Calculations on BaCaNiSbO6 in F-43m with r²SCAN (remark: doubtful: the cell and its end members may not have kept one structure) yield an energy of mixing ΔE_mix (reference states: Ba2NiSbO6 and Ca2NiSbO6, both in space group Fm-3m) of 22.72 meV/atom.